compound & symmetry & system & theory & remark & κ$_l$,avg (HSE06, T = 300 K) [W/mK] & HSE06-BTE phonon thermal conductivity at 300 K, minimised over all directions [W/mK] & ratio of maximum to minimum directional lattice thermal conductivity at 300 K from the Boltzmann transport equation with HSE06 \\
\hline
LaCuO$_3$ & R$\bar{3}$c, no. 167 & temperature: 300 & Boltzmann equation in the hybrid HSE06 & without scattering by spins & 2.7 & 2.48 & 1.27 \\